DFT results

We ran HSE06+D3 on Ca₂H₂O (P3̄m1, No. 164) and found that its magnetic moment is 0.00 μB per atom. We ran r²SCAN+rVV10 on Pb₂ThGe₂O₈ (C2/m, No. 12) and found that its magnetic moment is 0.00 μB per atom. We ran r²SCAN on SrCu₄Sn₂ (I4/mcm, No. 140) and found that its magnetic moment is 0.00 μB per atom. We ran GGA-PBE on SrLaTe₂ (P4/nmm, No. 129) and found that its magnetic moment is 0.00 μB per atom. We ran optB86b-vdW on MoOBr2 (C2/m) and found that its magnetic moment is 0.00 μB per atom. We ran r²SCAN on BaMg₄Si₃ (P4/mmm, No. 123) and found that its magnetic moment is 0.00 μB per atom. We ran r²SCAN on Ca₃Y₅Cu₂Zn₂ (P4/mmm, No. 123) (remark: the magnetic order is undecided) and found that its magnetic moment is 0.00 μB per atom. We ran GGA-PBEsol on NaSr₂N (P3̄m1, No. 164) and found that its magnetic moment is 0.00 μB per atom. When cubic TaC is calculated with r²SCAN, the magnetic moment is 0.00 μB per atom. We ran optB86b-vdW on SnI₂Cl₆ (C2/m, No. 12) and found that its magnetic moment is 0.00 μB per atom. We ran r²SCAN+rVV10 on Sr2Au5Cd6O2 (I4/mmm) and found that its magnetic moment is 0.00 μB per atom. When Cu₂SO₄ (Fddd, No. 70) is calculated with r²SCAN+D4, the magnetic moment is 0.00 μB per atom.